At the DFT (PBEsol) level, Sc6Te2Se in C2/m shows a compression modulus of 76 GPa.

According to hybrid DFT (HSE06), Li(As) in NbAs in I41md, No. 109 (on 1 of 18 sublattice sites) has a theoretical highest occupied to lowest unoccupied eigenvalue gap of 0.000 eV.

At the vdW-DF2 level, a neutral C interstitial in Ta2V2CN3 in P3m1 (32-atom cell) shows a density of states within about 0.4 eV of the Fermi energy of 0.595 states/eV per atom.

At the hybrid DFT (HSE06) level, Cl substituting for Al in Al6Ge5 in R-3c (1 in 24) shows a theoretical widest DOS gap near the Fermi level EF of 0.377 eV and a theoretical highest occupied to lowest unoccupied eigenvalue gap of 0.377 eV.

At the rVV10 level, S substituting for As in As2Te3 in P-1 (1 in 14) shows a unit-cell parameter a of 4.173 angstrom, a unit cell dimension b of 4.251 angstrom, a cell length c of 9.941 angstrom, a ⟨d⟩ from the doped site to its 6 NNs of 3.103 angstrom and a volumetric strain based on volume per atom of 0.246 %.

According to r2SCAN+SOC, ordered Cu3In0.5Ga0.5 in P-6m2, No. 187 has a density of states within about 0.4 eV of the Fermi energy of 0.300 states/eV per atom.

At the hybrid DFT (HSE06) level, CsFeI2Br in C2/m, No. 12 shows a theoretical E_gap of 2.52 eV.

According to DFT (r2SCAN), Sb(Se) in Ga2Se2Te in I41md, No. 109 (on 1 of 12 sublattice sites) has a substitutional energy of 1.95 eV.